compound & system & functional & remark & result \\
\hline
hcp-Ru STGB (20-21)[1-210] with Al solute & area per solute atom of 0.72 nm² & RPBE & the same calculation in r2SCAN missed its lab check & segregation energy from a substitutional site in bulk Ru (negative if bound) (most stable site) -0.57 eV \\
Ni at the coincidence interface of Ru(0001) with β-Si3N4(0001) & substituting on the most open Ru site, one solute atom per 1.58 nm², matched at 25:3 surface cells, rotated by 30°, Si3N4 strained by 2.6% and 2.6% & r²SCAN & not checked against measurements; an idealized interface, with no sites tried inside the Si3N4 & segregation energy from a substitutional site in bulk Ru (negative if bound) -0.57 eV \\
W at the Ru(0001)/N-terminated WC-type TaN(0001) coincidence interface & 1 solute per 1.01 nm², 16:13 surface unit cell match, twist angle 13.9°, TaN strain 2.2% and 2.2% & GGA-PBEsol & not checked against measurements; an idealized interface, with no sites tried inside the TaN & segregation energy from a substitutional site in bulk Ru (negative if bound) (most stable site) -0.79 eV \\
Ta at the coincidence interface of Ru(0001) with TiN(001) & one solute atom per 1.01 nm², matched at 16:11 surface cells, rotated by 4.3°, TiN strained by 3.1% and -0.2% & GGA-PBEsol & not checked against measurements; an idealized interface, with no sites tried inside the TiN & segregation energy from a substitutional site in bulk Ru (negative if bound) (most stable site) -0.74 eV \\
Co at the Ru(0001)/N-terminated wurtzite AlN(000-1) coincidence interface & 1 solute per 0.76 nm², 4:3 surface unit cell match, twist angle 30°, AlN strain 0.5% and 0.5% & GGA-PBEsol & not checked against measurements; an idealized interface, with no sites tried inside the AlN & segregation energy from a substitutional site in bulk Ru (negative if bound) (most stable site) -0.22 eV \\
Ta at the coincidence boundary between Ru (0001) and 3C-SiC (111) terminated by Si & substituting on the most open Ru site, one solute atom per 0.76 nm², matched at 4:3 surface cells, rotated by 30°, SiC strained by 1.4% and 1.4% & r²SCAN & not checked against measurements; an idealized interface, with no sites tried inside the SiC & segregation energy from a substitutional site in bulk Ru (negative if bound) -0.90 eV \\
W at the coincidence interface of Ru(0001) with Al-terminated α-Al2O3(0001) & solute in place of Ru, 1.0 Å away from the interface plane, areal density one solute per 0.76 nm², 3:1 cell matching, rotation angle 30°, Al$_2$O$_3$ in-plane strains of -1.6% and -1.6% & r²SCAN & not checked against measurements; an idealized interface, with no sites tried inside the Al2O3; the cell's two interfaces act on each other across the thin layer & segregation energy from a substitutional site in bulk Ru (negative if bound) 0.05 eV \\